Calculated properties

Ga$_{2}$Ir$_{2}$MgY in #164 by r2SCAN meta-GGA -> permittivity at 633 nm (ε1) -4.5, permittivity at 633 nm (ε2) 20
Au6GaGe2 in C2/m by r2SCAN meta-GGA -> permittivity at 633 nm (ε1) -19, permittivity at 633 nm (ε2) 18
AgAu8Ga2 in C2/m by r2SCAN meta-GGA -> permittivity at 633 nm (ε1) -19, permittivity at 633 nm (ε2) 13
Sr2CoFeO6 in Cmmm by r2SCAN+U -> permittivity at 633 nm (ε1) 0.82, permittivity at 633 nm (ε2) 9.2
Be$_{3}$MnTi$_{4}$ in #123 by r2SCAN meta-GGA -> permittivity at 633 nm (ε1) 13, permittivity at 633 nm (ε2) 28
VMo15 in Cmmm by r2SCAN meta-GGA -> permittivity at 633 nm (ε1) 0.18, permittivity at 633 nm (ε2) 31
Ga$_{2}$PtLa in #63 by r2SCAN meta-GGA -> permittivity at 633 nm (ε1) -1.0, permittivity at 633 nm (ε2) 12
GaRh$_{3}$Ca$_{2}$Si$_{4}$ in #115 by r2SCAN meta-GGA -> permittivity at 633 nm (ε1) -8.7, permittivity at 633 nm (ε2) 11
Sc3PdIn3Ge2 in P-62m by r2SCAN meta-GGA -> permittivity at 633 nm (ε1) 6.8, permittivity at 633 nm (ε2) 23
Ga$_{4}$YLa$_{2}$ in #71 by r2SCAN meta-GGA -> permittivity at 633 nm (ε1) 3.6, permittivity at 633 nm (ε2) 18
MoW$_{3}$ in #71 by r2SCAN meta-GGA -> permittivity at 633 nm (ε1) 5.9, permittivity at 633 nm (ε2) 27
LaAg3Zn2 in Cmcm by r2SCAN meta-GGA -> permittivity at 633 nm (ε1) -9.0, permittivity at 633 nm (ε2) 18